Computed values

We ran r2SCAN on NiAl (space group Pm-3m) (in uniaxial strain normal to (100), lateral lattice held) (remark: run without spin, though a magnetic state lies lower at the highest stress; past the first instability in r2SCAN) and found that its distance between the Ni-Ni neighbours that the load stretches most (at 21% tensile strain) is 3.461 Å, its distance between the Ni-Ni neighbours that the load stretches most (at 24% tensile strain) is 3.547 Å, its distance between the Ni-Ni neighbours that the load stretches most (at 27% tensile strain) is 3.633 Å, its distance between the Ni-Ni neighbours that the load stretches most (at 30% tensile strain) is 3.719 Å, its distance between the Ni-Ni neighbours that the load stretches most (at 33% tensile strain) is 3.804 Å and its distance between the Ni-Ni neighbours that the load stretches most (at 36% tensile strain) is 3.890 Å. We ran r2SCAN on nickel monosilicide (space group #62) (MnP prototype, b < a < c setting, pure shear stress on (101) along [010], other strains free to relax) and found that its distance between the Ni-Ni neighbours that the load stretches most (at 0% shear strain) is 2.686 Å, its distance between the Ni-Ni neighbours that the load stretches most (at 1.4% shear strain) is 2.703 Å, its distance between the Ni-Ni neighbours that the load stretches most (at 3.5% shear strain) is 2.731 Å, its distance between the Ni-Ni neighbours that the load stretches most (at 7% shear strain) is 2.791 Å, its distance between the Ni-Ni neighbours that the load stretches most (at 8.8% shear strain) is 2.830 Å and its distance between the Ni-Ni neighbours that the load stretches most (at 10.5% shear strain) is 2.880 Å.